First-principles data

crystal  space group  method  result
Y3Zn3In2  Cmcm  r2SCAN  mean Bader charge on yttrium atoms 1.55 e; mean Bader charge on zinc atoms -0.96 e; mean Bader charge on indium atoms -0.88 e
Sc3PdCu2  P-3m1  r2SCAN  mean Bader charge on scandium atoms 1.53 e; mean Bader charge on palladium atoms -1.88 e; mean Bader charge on copper atoms -1.36 e
TlPdBr3  C2/c  r2SCAN+rVV10  mean Bader charge on thallium atoms 0.71 e; mean Bader charge on palladium atoms 0.47 e; mean Bader charge on bromine atoms -0.40 e
Ag2SeCl  P21/c  r2SCAN  mean Bader charge on silver atoms 0.44 e; mean Bader charge on selenium atoms -0.29 e; mean Bader charge on chlorine atoms -0.60 e
CaBiAuSe3  P21/m  r2SCAN+rVV10  mean Bader charge on calcium atoms 1.50 e; mean Bader charge on bismuth atoms 1.12 e; mean Bader charge on gold atoms -0.08 e; mean Bader charge on selenium atoms -0.85 e
Hf3V4Fe2  P-1  r2SCAN  mean Bader charge on hafnium atoms 1.11 e; mean Bader charge on vanadium atoms -0.11 e; mean Bader charge on iron atoms -1.44 e
YSc3Ni2  C2/m  r2SCAN  mean Bader charge on yttrium atoms 1.36 e; mean Bader charge on scandium atoms 1.03 e; mean Bader charge on nickel atoms -2.23 e
SrCaN  C2/m  r2SCAN+rVV10  mean Bader charge on strontium atoms 1.17 e; mean Bader charge on calcium atoms 0.87 e; mean Bader charge on nitrogen atoms -2.04 e
Ni9Ga2As  P4/mmm  r2SCAN  mean Bader charge on nickel atoms -0.09 e; mean Bader charge on gallium atoms 0.46 e; mean Bader charge on arsenic atoms -0.15 e
FrFe2S3  Cmcm  r2SCAN+rVV10  mean Bader charge on francium atoms 0.84 e; mean Bader charge on iron atoms 1.00 e; mean Bader charge on sulfur atoms -0.95 e
BaZn6Al2  P4/mmm  r2SCAN  mean Bader charge on barium atoms 1.13 e; mean Bader charge on zinc atoms -0.33 e; mean Bader charge on aluminum atoms 0.41 e
InSnF3  Cm  r2SCAN+rVV10  mean Bader charge on indium atoms 0.90 e; mean Bader charge on tin atoms 1.51 e; mean Bader charge on fluorine atoms -0.80 e
NdCoGe3  I4mm  r2SCAN  mean Bader charge on neodymium atoms 1.56 e; mean Bader charge on cobalt atoms -0.47 e; mean Bader charge on germanium atoms -0.36 e
UO2Br2·3H2O  P21/c  r2SCAN+rVV10  mean Bader charge on uranium atoms 3.00 e; mean Bader charge on oxygen atoms -1.10 e; mean Bader charge on hydrogen atoms 0.63 e; mean Bader charge on bromine atoms -0.62 e
K6IBr3Cl2  C2/m  r2SCAN+rVV10  mean Bader charge on potassium atoms 0.84 e; mean Bader charge on iodine atoms -0.80 e; mean Bader charge on bromine atoms -0.84 e; mean Bader charge on chlorine atoms -0.86 e
FeHCl4  P21/m  r2SCAN+U+rVV10  mean Bader charge on iron atoms 1.59 e; mean Bader charge on hydrogen atoms 0.34 e; mean Bader charge on chlorine atoms -0.48 e
Mg8Pd2Ag  C2/m  r2SCAN  mean Bader charge on magnesium atoms 1.40 e; mean Bader charge on palladium atoms -4.01 e; mean Bader charge on silver atoms -3.16 e
zirconium titanate  P21/c  r2SCAN  mean Bader charge on zirconium atoms 2.71 e; mean Bader charge on titanium atoms 2.38 e; mean Bader charge on oxygen atoms -1.27 e
La2Ir3AuSb4  P-4m2  r2SCAN  mean Bader charge on lanthanum atoms 1.62 e; mean Bader charge on iridium atoms -1.21 e; mean Bader charge on gold atoms -0.73 e; mean Bader charge on antimony atoms 0.28 e
HfIrPtZn  I-4m2  r2SCAN  mean Bader charge on hafnium atoms 1.87 e; mean Bader charge on iridium atoms -1.14 e; mean Bader charge on platinum atoms -1.12 e; mean Bader charge on zinc atoms 0.40 e
Ba2Pd6AuGe  C2/m  r2SCAN  mean Bader charge on barium atoms 1.33 e; mean Bader charge on palladium atoms -0.40 e; mean Bader charge on gold atoms -0.57 e; mean Bader charge on germanium atoms 0.31 e
CrNi5  Cmmm  r2SCAN  mean Bader charge on chromium atoms 0.86 e; mean Bader charge on nickel atoms -0.17 e
VNi9Ge2  P4/mmm  r2SCAN  mean Bader charge on vanadium atoms 1.17 e; mean Bader charge on nickel atoms -0.17 e; mean Bader charge on germanium atoms 0.18 e
K2HBO2  Cmc21  r2SCAN  mean Bader charge on potassium atoms 0.85 e; mean Bader charge on hydrogen atoms -0.71 e; mean Bader charge on boron atoms 2.24 e; mean Bader charge on oxygen atoms -1.61 e